Simulation summary

[r2SCAN] Sc6CuAg5 (Immm): absorption of a small sphere in water (400 to 700 nm) = 27 μm²/μm³, absorption of a small sphere in water (700 to 1350 nm) = 10 μm²/μm³
[r2SCAN+rVV10] Al2 Rb2 S10 Si3 (Fdd2): electrons per atom (filled shells, Rb 4p) = 6.0, band centre from the valence band top (filled shells, Rb 4p) = -9.79 eV, electrons per atom (filled shells, Al 3p) = 1.6, electrons per atom (filled shells, Si 3p) = 2.2, electrons per atom (filled shells, S 3p) = 4.7, band centre from the valence band top (filled shells, S 3p) = -2.11 eV
[r2SCAN] Au1 Ga4 Rh1 Y2 (Amm2): nearest neighbours (Ga–Ga) = 2.54 Å, nearest neighbours (Rh–Ga) = 2.61 Å, nearest neighbours (Au–Ga) = 2.68 Å, nearest neighbours (Y–Rh) = 2.91 Å, nearest neighbours (Y–Au) = 2.96 Å
[r2SCAN] Al2 Pd1 Y3 (P4/mmm): width of hyperbolic range = 0.00 eV, mean interband ε2 from 800 to 2500 nm = 32
[r2SCAN] Mn6 P4 Sc1 (P-6m2) (remark: metallic, and in good metals electrons carry most of the heat): bulk over shear modulus = 1.30, longitudinal sound speed = 6.46 km/s, transverse sound speed = 3.98 km/s, mean sound speed = 4.39 km/s, Debye temperature = 556 K, minimum lattice thermal conductivity = 1.5 W/(m K)
[r2SCAN] Pd12 Te1 (P-1): electrons per atom (filled shells, Pd 4d) = 9.3, band centre from the Fermi level (filled shells, Pd 4d) = -2.52 eV, electrons per atom (filled shells, Te 5s) = 1.7, band centre from the Fermi level (filled shells, Te 5s) = -12.45 eV, electrons per atom (filled shells, Te 5p) = 3.7, band centre from the Fermi level (filled shells, Te 5p) = -5.37 eV
[r2SCAN] Cu1 Ga1 Pd2 (P4/mmm): formation energy = -0.48 eV per atom
[r2SCAN] Al3 Ca2 Ga4 Mg1 (P-4m2): mean Bader charge (Ca) = 1.39 e, mean Bader charge (Mg) = 1.50 e, mean Bader charge (Ga) = -1.77 e, mean Bader charge (Al) = 0.94 e